According to r2SCAN+U, Bi24Cu7MnO48 in C2, no. 5 (remark: the magnetic order is undecided) has a magnetization M of 0.05 Bohr magnetons per atom.
At the HSE06+D3 level, Bi3Mo2S3Sc3Se10 in P312, no. 149 shows a magnetization M of 0.00 Bohr magnetons per atom.
At the HSE06 level, double perovskite Ca2GaO6Ta shows a magnetization M of 0.00 Bohr magnetons per atom.
According to r2SCAN+rVV10, HfMgRb2S4 in P2/c, no. 13 has a magnetization M of 0.00 Bohr magnetons per atom.